Simulation summary

## gas-phase DEA reaction TaCl5(AsH3) + e⁻ → TaCl4(AsH3) + Cl⁻
B2GP-PLYP-D3(BJ)//ωB97X-D3(BJ) results
remark: not checked against measurements
thermochemical threshold Eth(0 K): 0.27 eV

## the gas-phase dissociative ionization e⁻ + RhH(CO)4 → RhH(CO)3⁺ + CO + 2 e⁻
ωB97M-V//ωB97X-D3(BJ) results
remark: not checked against measurements; far from the other functionals
thermochemical threshold Eth(0 K): 8.85 eV